First-principles data

Crystal; Space group; Method; Result
RhNaRb₂H₆; #164; r²SCAN shifted to the HSE06 gap; "direct absorption edge (α = 1 μm⁻¹) 4.77 eV; calculated blueshift of the absorption onset from the bandgap 0.30 eV; direct absorption edge (α = 10 μm⁻¹) 5.42 eV; direct-transition absorption coefficient α(589 nm) 0.00 per μm; theoretical maximum power conversion efficiency of a 0.5 μm thick solar cell from direct absorption 0.0 %"
T2-phase Nb₅GeB₂; -; r2SCAN meta-GGA; density of states at the Fermi level 0.37 per eV per atom